Formula	System	Method	Remark	Theoretical maximum gap around the Fermi energy [eV]	Theoretical E_LUMO − E_HOMO [eV]
Sc2Se2Te	neutral Te vacancy in a sheet, 35-atom cell	DFT-PBEsol	doubtful: the moment doesn't fit the electron count, so bands are partly filled on this k-mesh	0.653	0.000